DFT results

| compound | symmetry | case | functional | remark | result |
|---|---|---|---|---|---|
| Au | - | film with its surfaces parallel to the (001) planes, roughly 10 Å in thickness, outermost Au sites occupied by Fe | RPBE | - | work function φ 4.0 eV |
| (110)-oriented AgPb surface | Pm3̄m | 15.5 Å thick film | r²SCAN | - | density of electronic states g(E) within roughly 0.2 eV on either side of the Fermi level 0.451 states/eV per atom |
| CaPdPb | P6̄2m | neutral point defect Ca(Pd) (next to 6 Ca and 3 Pb), relative to the pure elements, supercell of 27 atoms | SCAN | doubtful: it includes the strain energy of another functional's geometry | formation energy 1.8 eV |
| TaWSe₄ | P6̄m2 | point defect Sb(Se) (next to 3 W), sublattice concentration 1/16 | GGA-PBEsol | doubtful | density of electronic states g(E) within roughly 0.4 eV on either side of the Fermi level 0.504 states/eV per atom |
| (010)-oriented AlGa₂B₃N₆ surface | Cm | 4.3 Å thick film | SCAN | doubtful: it includes the strain energy of another functional's geometry | E_surf 1.5 J/m2 |
| SnSiGe2 | P3m1 | (11-20) surface, 8.2 Å film, hydrogen-capped | LDA | - | E_vac − E_VBM 4.8 eV |
| ZnSiO3 | C2/m | (100) surface, 11.8 Å film | GGA-PBEsol | - | mean NN distance 1.812 Å; film thickness t from the outermost nuclear positions 11.13 Å; shortest interatomic distance d_min 1.648 Å |
| Li2ZnGe | F-43m | - | LDA | doubtful: the gap is so narrow that the bands may be crossed or inverted | theoretical smallest direct gap 0.808 eV |
| (101)-oriented HfZrN₂ surface | I4₁/amd | 8.1 Å thick film | GGA-PBE | - | density of electronic states g(E) within roughly 0.2 eV on either side of the Fermi level 0.490 states/eV per atom |
| Ga₂AlAs₃ | Imm2 | - | PW91 | - | theoretical smallest direct gap 0.748 eV |
| (110)-oriented ScTaGe₄ surface | F222 | 6.6 Å thick film | GGA-PBEsol | - | work function φ 4.5 eV |
| B2 CaCd | Pm-3m | (110) surface, 8.0 Å film | RPBE | - | work function φ 2.1 eV |
| Ga₂AlP₂As | P3m1 | point defect Si(As), sublattice concentration 1/4 | PBEsol+D3 | doubtful: it includes the strain energy of another functional's geometry | substitutional energy 1.5 eV |
| Hf₃ZrMoWN₆ | R3 | - | r²SCAN | - | mean atomic volume 11 Å^3/atom |
| (001)-oriented GeSiO₄ surface | P2₁ | 21.1 Å thick film | GGA-PBEsol | - | E_vac − E_VBM 8.1 eV |
| MgZnI₄ | P2/m | 2D sheet, 1 layer thick | HSE06@PBE | - | electron affinity χ 3.9 eV |
| (101̄0)-oriented ZrN surface | P6₃/mmc | 5.5 Å thick film | GGA-PBEsol | - | mean NN distance 2.189 Å; film thickness t from the outermost nuclear positions 3.927 Å; shortest interatomic distance d_min 2.167 Å |
| NaLiCu₂O₂ | Immm | - | HSE06+D4 | - | theoretical Eg 2.5 eV |
| KCaCO₃F | P6̄m2 | - | vdW-DF-cx | - | theoretical Eg 4.6 eV |
| Al₄P₂AsSb | Pm | point defect Si(P) (site 2 of 2), 25% Si substitution | GGA-PBE | - | theoretical maximum bandgap in the neighbourhood of the Fermi energy 0.395 eV; theoretical HOMO-LUMO gap 0.000 eV |
| TiNbC | P3m1 | - | GGA-PBEsol | without LO-TO splitting | ω_max(Γ) 633 cm-1 |
| (112̄0)-oriented Cd₂NF surface | R3̄m | 3.5 Å thick film | PET-OMat-S (machine-learned potential) | - | E_surf 0.7 J/m2 |
| GaAl₆P₇ | Cm | neutral point defect V(P) (site 3 of 7), 42-atom host supercell | GGA-PBEsol | - | average outward breathing displacement of the defect's nearest neighbours -0.231 Å; largest atomic shift in the host crystal 0.479 Å |
| VNbO₄ | Cmmm | - | PBE+U | - | density of electronic states g(E) within roughly 0.4 eV on either side of the Fermi level 0.312 states/eV per atom; spin polarization P close to the Fermi level 75.04 %; maximum local spin moment 1.690 μB |